{"compound": "RuCuGa6", "space_group": "P-6m2", "method": "GGA-PBEsol", "remark": "doubtful", "density of states N(E) averaged over approximately EF ± 0.2 eV [states/eV per atom]": 0.400}
{"compound": "Hf3Ti3C4", "space_group": "P3m1", "method": "GGA-PBE", "remark": "doubtful", "density of states N(E) averaged over approximately EF ± 0.2 eV [states/eV per atom]": 0.286}